Computed values

crystal & space group & lab value & method & result \\
\hline
Sb$_4$SiTe$_7$ & P$\bar{3}$m1 & - & HSE06 & theoretical E$_g$^dir 0.53 eV; theoretical band-gap energy (incl. SOC) 0.12 eV \\
luzonite Ga3AlAs4 & P-43m & Ga0.75Al0.25As (alloy, F-43m): band gap = 1.81 eV (film, 300 K, direct, reflectivity) & HSE06 & theoretical E$_g$^dir 1.74 eV; theoretical band-gap energy (incl. SOC) 1.63 eV \\
Ag5Hg4P8Cl5 & C2/m & - & HSE06 & theoretical E$_g$^dir 2.22 eV; theoretical band-gap energy (incl. SOC) 1.91 eV \\
Mg4ZnSe5 & R3m & - & r2SCAN & theoretical E$_g$^dir 2.54 eV \\
RbCu$_3$Te$_2$ & C2/m & - & HSE06 & theoretical E$_g$^dir 1.09 eV \\
double perovskite Ca$_2$FeWO$_6$ & - & - & r²SCAN+U & theoretical E$_g$^dir 1.87 eV; theoretical band-gap energy (incl. SOC) 1.72 eV \\
MgBe2Te3 & Cc & - & HSE06 & theoretical E$_g$^dir 3.11 eV \\
Rb2TiW3O12 & R-3m & - & HSE06 & theoretical E$_g$^dir 3.95 eV \\
Cd$_2$ZnTe$_3$ & Imm2 & - & HSE06 & theoretical E$_g$^dir 1.66 eV \\
CuZn3InS5 & P1 & - & HSE06 & theoretical E$_g$^dir 2.22 eV; theoretical band-gap energy (incl. SOC) 2.22 eV \\
Sr$_4$SiN$_4$ & P$\bar{1}$ & - & HSE06 & theoretical E$_g$^dir 2.13 eV; theoretical band-gap energy (incl. SOC) 2.02 eV \\
Zn$_2$GeSiN$_4$ & P2$_1$ & - & HSE06 & theoretical E$_g$^dir 4.13 eV \\